| crystal | space group | case | functional | remark | result |
|---|---|---|---|---|---|
| Ru-Al-Sn compound Ru2AlSn | P4/mmm | - | PBEsol | - | longitudinal speed of sound in a polycrystal 6.102 km/s; transverse speed of sound in a polycrystal 3.393 km/s; elastic Debye temperature 459.2 K |
| BaVPO6 | P312 | on the lattice of BaVAsO6 | G0W0+BSE | - | binding energy of the lowest direct exciton 1.183 eV |
| MgCdZn2S4 | I-42m | +1.5% uniaxial strain along [110] | DD-PBE0 | - | calculated smallest direct gap 3.479 eV |
| barium strontium antimonide Ba2SrSb2 | P-3m1 | - | PET-MAD-S 1.6 (machine-learned potential) | - | shear modulus (Hill average) 15.97 GPa; Young's modulus (Hill average) 40.52 GPa; elastic constant C11 55.08 GPa; elastic constant C12 24.35 GPa; elastic constant C13 16.32 GPa; elastic constant C33 42.90 GPa |
| gallium aluminum sulfide GaAlS3 | R32 | - | HSE06 | - | calculated band gap 2.32 eV |
| B4N3As | P3m1 | +2.4% isotropic strain within the (0001) plane | PBEsol | - | resistivity from phonons at 300 K (in the basal plane) 44.89 μΩ cm; resistivity from phonons at 300 K (along c) 138.0 μΩ cm; electrons' mean free path at 300 K 4.487 nm |
| ordered Mg0.5Zn0.5O | P4/nmm | -2% isotropic strain within the (001) plane | r²SCAN | - | energy relative to the unstrained cell 7.618 meV/atom; mean in-plane stress, positive in tension -6.609 GPa |
| YPt2Au3 | Imm2 | - | PBEsol | without LO-TO splitting | top optical phonon 253 cm-1 |